Calculated properties

At the DFT (r2SCAN) level, LiCuF5 (No. 15) shows an electron density-of-states effective mass of 6.0 m_e, an effective DOS N_c (T = 300 K) of 3.7e+20 cm^-3, an energy separation to the next conduction band of the same spin of 0.06 eV, a m_h of 0.72 m_e, a DOS effective mass m*_DOS (holes) of 5.0 m_e and a 300 K effective density of valence-band states N_V of 2.8e+20 cm^-3.
At the r2SCAN+U level, Sc2VO5 (No. 33) shows an electron density-of-states effective mass of 4.3 m_e, an effective DOS N_c (T = 300 K) of 2.2e+20 cm^-3, an energy separation to the next conduction band of the same spin of 0.00 eV, a spin splitting between the conduction band edges of 0.81 eV, a m_h of 11 m_e and a DOS effective mass m*_DOS (holes) of 9.6 m_e.